MnSnO4 (space group No. 65)
functional: HSE
calculated least direct gap: 2.37 eV
density: 6.22 g/cm³
energy above competing phases: 60 meV/atom